Calculated properties

## TiFe2Pt in P4/mmm, (100) face, outermost layer TiFe, subsurface FePt
r²SCAN results
work function Φ: 4.15 eV